First-principles data

hexagonal BaTiO3 (P63/mmc), -3% biaxial strain in the (0001) plane, other dimensions held by rigid-ion Morse (force field) → strain energy E_s 28.45 meV per atom, mean in-plane stress σ_∥ (positive = tensile) -12.30 GPa
TaCo6Ge6 (P6/mmm), +2% [1-100] uniaxial strain by MACE-MPA-0 (machine-learned potential) → strain energy E_s 3.487 meV per atom, longitudinal stress in uniaxial tension (+) or compression (−) 4.256 GPa
Al2AsSb (P3m1), +2% [1-100] uniaxial strain, lateral dimensions fixed by PET-OMAD-S+D3(BJ) (machine-learned potential) → strain energy E_s 3.231 meV per atom, longitudinal stress in uniaxial tension (+) or compression (−) 2.019 GPa
Ni4GeSi3 (Pm), -0.75% [001] uniaxial strain by MACE-MPA-0 (machine-learned potential) → strain energy E_s 0.251 meV per atom, longitudinal stress in uniaxial tension (+) or compression (−) -0.845 GPa
Ni2GeSi (Pmn21), (001) plane strained biaxially by +3% by SevenNet-l3i5 (machine-learned potential) → strain energy E_s 9.963 meV per atom, mean in-plane stress σ_∥ (positive = tensile) 3.983 GPa
Ge-III, -1.2% [110] uniaxial strain by GGA-PBE → strain energy E_s 0.934 meV per atom, longitudinal stress in uniaxial tension (+) or compression (−) -1.146 GPa
SnSSe (P3m1), +2.4% [1-100] uniaxial strain, lateral dimensions fixed by PBE+D3(BJ) → strain energy E_s 4.545 meV per atom, longitudinal stress in uniaxial tension (+) or compression (−) 2.521 GPa
Pb6SSe3Te2 (Pm), +1.5% [001] uniaxial strain by GFN1-xTB (tight binding) → strain energy E_s 0.243 meV per atom, longitudinal stress in uniaxial tension (+) or compression (−) 0.059 GPa
calcite-type GaBO3, (0001) plane strained biaxially by +1.5% by GGA-PBE → strain energy E_s 5.377 meV per atom, mean in-plane stress σ_∥ (positive = tensile) 6.665 GPa
WSeTe (P-6m2), (0001) plane strained biaxially by +1% by PET-OMat-S+D3(BJ) (machine-learned potential) → strain energy E_s 2.680 meV per atom, mean in-plane stress σ_∥ (positive = tensile) 1.930 GPa
WMo3S6Se2 (Pmm2), +3.6% shear, axes [100] and [001] by PBE+D3(BJ) → strain energy E_s 6.253 meV per atom, shear stress 3.099 GPa
Ga2TeSe, two-dimensional crystal, uniaxial strain ε_xx = +2%, x ∥ shortest lattice vector by GGA-PBEsol → strain energy E_s 2.325 meV per atom, in-plane uniaxial stress (+ tensile, − compressive) 1.183 N/m